Calculations on the etch step *TaOF + *F → TaOF2(g) (the Ta is an adatom, and takes F from the terrace) on Ta(110) with 0.8×10¹⁴ F/cm² on its terrace (lateral cell area of 1.23 nm²) with transition-state theory on rev-vdW-DF2//r2SCAN+rVV10 (remark: not checked against measurements; a higher saddle may lie on the way; its electronic state is in doubt; the products lie above the transition state) yield a log10(k/s⁻¹) for barrier crossing at 25 °C of 1.5, a log10(k/s⁻¹) for barrier crossing at 250 °C of 6.4 and a log10(k/s⁻¹) for barrier crossing at 600 °C of 8.9.